ωB97X-D3(BJ) predicts that WOF<sub>4</sub> + AlI<sub>3</sub> → WOF<sub>3</sub>I + AlFI<sub>2</sub> (gas-phase ligand exchange) has an entropy change of the reaction at 298 K and 1 bar of 24.5 J/(mol K) and a change in zero-point energy on reaction of -0.5 kJ/mol.
HSE06 on r²SCAN geometries predicts that InAlP<sub>2</sub> (P-4m2) with Te replacing 6.25% of the P atoms, i.e. 1.4×10²¹ Te atoms per cm³ (ordered alloy phase, periodic dopants in the neutral charge state, undoped r2SCAN lattice vectors, spin-orbit effects omitted) (remark: not checked against measurements) has an undoped-host energy of the Γ–Z conduction valley 0.21 of the way from Γ toward Z, measured from the CBM of 0.135 eV, a doping-induced change in the energy of the electron valley at 0.21 along the Γ→Z line above the conduction band edge of 0.073 eV, an undoped-host energy of the conduction-band valley at R measured from the conduction band minimum of 0.323 eV and a shift on doping of the R conduction valley relative to the conduction band minimum of 0.103 eV.
RPBE gives an yttrium adatom on iridium (111) (remark: the same calculation in r2SCAN+rVV10 missed its lab check on barriers) a lowest hopping diffusion barrier of 0.231 eV.
HSE06 on r²SCAN geometries predicts that an In atom (bonded to 6 O; 3.82 Å from the defect) at an O vacancy holding two H (charge +2; as one H on metal and a hydroxyl; the missing O was bonded to 2 In and 2 Ga; nearest metals Ga at 1.8 Å, Ga at 1.9 Å, In at 2.7 Å, In at 3.2 Å and Ga at 3.5 Å) in amorphous In-Ga oxide (In:Ga = 2:1) (remark: such values missed their lab check, which had only other elements; a learned potential made the glass; includes a lasting rearrangement of the glass; the sign means little, as η is near 1) has a ¹¹⁵In NQCC (C_Q) of -160 MHz.
r²SCAN ΔSCF on r²SCAN+rVV10 geometries gives a Cl atom (bonded to Si; one of 2 alike) of intact adsorbed SiMeCl3 on Ru(0001)-p(2×2)-O (θ = 1/4, hcp sites) (adsorbate coverage of 0.99 per nm²) (remark: not checked against measurements; at best metastable, as a reacted form is lower; the hole is probably overscreened in this small cell; a charge-transfer final state, so the main line may lie higher) a core-level Cl 2p3/2 binding-energy shift (relative to Cl bonded to Si in gaseous SiMeCl3, after adding the adsorbate-free surface's work function) of -0.58 eV and a final-state (screening) part of the Cl 2p3/2 shift (relative to Cl bonded to Si in gaseous SiMeCl3, after adding the adsorbate-free surface's work function) of -1.35 eV.
RPBE on r²SCAN geometries gives Ta on Ni's site in amorphous Ni55W45 (mean over sites) (remark: the same calculation in r2SCAN missed its lab check; a learned potential made the glass; only 1 site gave a value; sites were chosen for an easy hop of the host's atom) an activation energy of the vacancy hop relative to that of Ni itself (difference in barriers minus vacancy binding) of -0.81 eV.
HSE06-D3(BJ)//r²SCAN+rVV10 gives the etch step (*Si)3Si• + XeF2(g) → (*Si)3SiF + XeF(g) (the dangling bond taking F from XeF2) on (111) surface of silicon with every outermost atom terminated by a single hydrogen atom (cell area 1.15 nm²) (remark: not checked against measurements; other bonds change too) a reaction energy from separated reactants to separated products of -3.27 eV and a desorption energy E<sub>des</sub> of the volatile product of 2.77 eV.
transition-state theory on HSE06-D3(BJ)//r²SCAN+rVV10 with a ωB97M-V cluster correction gives the reaction N-H* + B(NMe2)3 → N-B(NMe2)2* + HNMe2 (first ligand exchange) on (0001) surface of β-Si<sub>3</sub>N<sub>4</sub> covered with NH<sub>2</sub> (6.0 nm⁻²) and NH (6.0 nm⁻²) (cell area 1.50 nm²) (remark: r2SCAN+rVV10 missed its lab check on barriers) a common logarithm of the rate coefficient in s⁻¹ for reaction from the adsorbed state at T = 100 °C of -15.8, a common logarithm of the rate coefficient in s⁻¹ for reaction from the adsorbed state at T = 200 °C of -9.9, a common logarithm of the rate coefficient in s⁻¹ for reaction from the adsorbed state at T = 300 °C of -6.1 and a common logarithm of the rate coefficient in s⁻¹ for reaction from the adsorbed state at T = 400 °C of -3.4.
PBEsol ΔSCF on r²SCAN+rVV10 geometries gives a Ta atom (bonded to 5 Br, and to O of the surface) of intact adsorbed TaBr5 on (101) surface of α-cristobalite SiO<sub>2</sub> with a single-silanol density of 4.9 nm⁻² (adsorbate coverage of 0.61 per nm²) (remark: not checked against measurements; less sure for a transition metal in a compound) a ΔBE(Ta 4f7/2) vs. gas-phase TaBr<sub>5</sub> (reference Ta bonded to 5 Br) of -0.88 eV.
PBEsol on HSE06 geometries predicts that a Ga monovacancy next to Hf on the Ga site (V<sub>Ga</sub>–Hf<sub>Ga</sub>) in monoclinic Ga<sub>2</sub>O<sub>3</sub> (charge 0, spin 1, on the Ga site with 4 O at a mean 1.84 Å and the Ga site with 4 O at a mean 1.84 Å, about C2h symmetry, nucleus: Ga with 4 O at 1.82 to 1.86 Å, 4.28 Å from the atom with the most spin, mean of 2 alike) (remark: the isotropic part lacks core polarization) has a gallium-69 contact hyperfine constant of -3.66 MHz and an anisotropic part (A∥ − a<sub>iso</sub>)/2 of the ⁶⁹Ga hyperfine interaction of 0.14 MHz.
optB88-vdW//rev-vdW-DF2 gives the surface reaction Si<sub>3</sub>H<sub>8</sub>* → SiH<sub>3</sub>SiH<sub>2</sub>SiH<sub>2</sub>* + H* over CoSi(100) (Co/Si termination) at an iPr-amd coverage of 1.3 per nm² (1.56 nm² cell, iPr-amd: N,N'-diisopropylacetamidinate) (remark: the same calculation in rev-vdW-DF2 missed its lab check on clean surfaces' barriers; no saddle, as the path falls straight to the products) a maximum energy along the proposed path relative to the separately adsorbed products of 0.14 eV and a top of the proposed energy profile, with the gas-phase reactant as the zero of energy of -2.71 eV.
r2SCAN meta-GGA predicts that a Ga atom (bonded to 5 O; to 4 O without the defect; 3.21 Å from the defect) at interstitial H (charge -1; as H on metal; nearest metals Ga at 1.5 Å, Zn at 2.8 Å, Zn at 2.9 Å, Ga at 3.1 Å and Ga at 3.2 Å) in amorphous Ga-Zn oxide (Ga:Zn = 1:1) (remark: not checked against measurements; a learned potential made the glass; usually not the lowest form at this charge; without the cell's charged background, about 0.2 eV higher per unit of positive charge; with the core hole its sign may differ) has an initial-state Ga 1s core-level binding energy shift relative to the Ga average in the defect-free film of -0.65 eV and a change in the atom's initial-state Ga 1s binding energy on introducing the defect of -0.37 eV.